First-principles data

compound	space group	system	theory	strain energy per atom [meV atom⁻¹]	uniaxial stress σ (positive in tension) [GPa]
Hf4MgN5	I4/m, No. 87	uniaxial strain ε = +1.5% along [001]	MACE-MPA-0 (machine-learned potential)	2.772	5.111